With rev-vdW-DF2//r²SCAN+rVV10, we obtain for SiPh(OMe)3 adsorbed on Si(100)-(2×1), with one OH and one H on each dimer, and every OH on the same side of the row (coverage 0.42 per nm², intact) (remark: not checked against measurements) an adsorption energy (negative if bound) of -0.87 eV.
With rev-vdW-DF2//r²SCAN+rVV10, we obtain for Si2H6 on amorphous Si3N4 (4.3 NH2 and 4.3 NH per nm²) (coverage 0.86 per nm², intact) (remark: not checked against measurements; one small patch, and a learned potential made the glass; the surface is metastable, as it has a lower form) an adsorption energy (negative if bound) of -0.46 eV.
Calculations on NH3 adsorbed on bare bixbyite In2O3(111) (coverage 0.56 per nm², intact) with r²SCAN+rVV10 yield an adsorption energy (negative if bound) of -1.10 eV.
With r²SCAN+rVV10//rev-vdW-DF2, we obtain for Al(CH3)2Br adsorbed on the Mo(321) surface (remark: the same calculation in rev-vdW-DF2 missed its lab check; some starts fell apart, so it may be short-lived) an adsorption energy (negative if bound) of -3.29 eV and a formation energy (against Al(s), HBr(g), CH4(g) and H2(g)) of -3.06 eV.
With RPBE-D3//r²SCAN+rVV10, we obtain for HCl adsorbate on a substrate-free WS2 monolayer (coverage 0.72 per nm², intact) (remark: not checked against measurements) an adsorption energy (negative if bound) of -0.19 eV.
With r²SCAN+rVV10, we obtain for adsorbed CF2 on alpha-quartz SiO2(0001), 9.7 geminal SiOH/nm² (coverage 0.70 per nm², intact) (remark: this method missed its lab check; at best metastable, as a reacted form is lower in r2SCAN+rVV10) an adsorption energy (negative if bound) of -0.36 eV.
Calculations on WOI4* on Si-terminated t-WSi2(112) with rev-vdW-DF2 (remark: this method missed its lab check; the surface itself rearranges; some starts fell apart, so it may be short-lived) yield an adsorption energy (negative if bound) of -3.67 eV and a formation energy (against W(s), HI(g), H2O(g) and H2(g)) of -4.82 eV.
Calculations on MeOH adsorbed on bare amorphous InGaZnO4 (coverage 0.86 per nm², intact) with rev-vdW-DF2//r²SCAN+rVV10 (remark: not checked against measurements; one small patch, and a learned potential made the glass) yield an adsorption energy (negative if bound) of -1.40 eV.
Calculations on TiF4 adsorbed on bare Ru(0001) (coverage 0.99 per nm², intact) with rev-vdW-DF2 (remark: the same calculation in r2SCAN+rVV10 missed its lab check) yield an adsorption energy (negative if bound) of -0.83 eV.
Calculations on iPrOH adsorbed on Si0.5Ge0.5(100)-(2×1), with one H on each dimer atom (coverage 0.82 per nm², intact) with RPBE-D3//r²SCAN+rVV10 (remark: not checked against measurements; one random arrangement of the alloy) yield an adsorption energy (negative if bound) of -0.30 eV.
With rev-vdW-DF2//r²SCAN+rVV10, we obtain for Zr(NEtMe)4 adsorbed on hydroxylated monoclinic ZrO2(-111), with 4.5 bridging OH per nm² (coverage 0.75 per nm², intact) (remark: not checked against measurements; a bond of the surface opens) an adsorption energy (negative if bound) of -1.64 eV.
Calculations on Al(C2H5)2(EtCp) adsorbed on Al/Co-terminated CoAl(110) with r²SCAN+rVV10//rev-vdW-DF2 (remark: the same calculation in rev-vdW-DF2 missed its lab check; the slab's lower magnetic state isn't used) yield an adsorption energy (negative if bound) of -3.61 eV and a formation energy (against Al(s), CH4(g) and H2(g)) of 7.33 eV.
With ωB97M-V//r²SCAN+rVV10, we obtain for trifluoroacetylacetone (enol) adsorbed on a free monolayer of MoS2 (coverage 0.72 per nm², intact) (remark: not checked against measurements) an adsorption energy (negative if bound) of -0.66 eV.
Calculations on NF3 on an a-Al2O3 slab with a surface density of 7.2 F per nm² (coverage 0.90 per nm², intact) with ωB97M-V//r²SCAN+rVV10 (remark: not checked against measurements; partly dissociated, with a bond stretched by over 18%; one small patch, and a learned potential made the glass; the surface is metastable, as it has a lower form; at best metastable, as a reacted form is lower in r2SCAN+rVV10) yield an adsorption energy (negative if bound) of -0.32 eV.
Calculations on HCOOH adsorbed on Rh(111) precovered with 9.9 CO per nm² (1.01 nm² cell) with r²SCAN+rVV10//rev-vdW-DF2 (remark: the same calculation in rev-vdW-DF2 missed its lab check on clean surfaces; the slab's lower magnetic state isn't used) yield an adsorption energy (negative if bound) of -1.17 eV.
With rev-vdW-DF2, we obtain for CH3NCH2 adsorbed on Si-terminated ZrSi2(021) (axes c < a < b) (remark: this method missed its lab check) an adsorption energy (negative if bound) of -1.79 eV and a formation energy (against CH4(g), NH3(g) and H2(g)) of 1.32 eV.
Calculations on tricarbonyl(1,3-cyclohexadiene)ruthenium adsorbed on diamond(100)-(2×1), with one H on each dimer atom (coverage 0.99 per nm², intact) with r²SCAN+rVV10 (remark: not checked against measurements) yield an adsorption energy (negative if bound) of -0.55 eV.
With r²SCAN+rVV10, we obtain for amorphous HfO2 bearing 6.7 OH per nm², with adsorbed SiH3 (coverage 0.84 per nm², intact) (remark: not checked against measurements; one small patch, and a learned potential made the glass) an adsorption energy (negative if bound) of -0.94 eV.
With r²SCAN+rVV10//rev-vdW-DF2, we obtain for H2O/NiSi(010) (Ni/Si-terminated, axis convention b < a < c) (remark: the same calculation in rev-vdW-DF2 missed its lab check) an adsorption energy (negative if bound) of -0.77 eV.
With rev-vdW-DF2, we obtain for MeOH adsorbed on θ-TaN(0001), with a full layer of NH in the places of the next N (coverage 1.12 per nm², intact) (remark: not checked against measurements; an idealized termination) an adsorption energy (negative if bound) of -0.34 eV.
Calculations on SiMe2(NMe2)2 adsorbed on bare rutile SnO2(110) (coverage 0.78 per nm², intact) with r²SCAN+rVV10 (remark: not checked against measurements; depends on the slab's thickness; at best metastable, as a reacted form is lower in r2SCAN+rVV10) yield an adsorption energy (negative if bound) of -2.36 eV.
Calculations on SiF4 adsorbed on the bare (111) facet of Ni (coverage 1.20 per nm², intact) with r²SCAN+rVV10 (remark: this method missed its lab check) yield an adsorption energy (negative if bound) of -0.32 eV.
Calculations on Cl2 adsorption complex on hydroxylated wz-ZnO(10-10) (3.0 terminal OH/nm², 3.0 bridging OH/nm², 3.0 H2O/nm²) (coverage 0.75 per nm², intact) with rev-vdW-DF2//r²SCAN+rVV10 (remark: not checked against measurements) yield an adsorption energy (negative if bound) of -0.43 eV.
Calculations on C2H4 adsorbed on 4H-SiC(0001) with monolayer H termination of the top Si atoms (coverage 1.02 per nm², intact) with RPBE-D3//r²SCAN+rVV10 (remark: not checked against measurements) yield an adsorption energy (negative if bound) of -0.15 eV.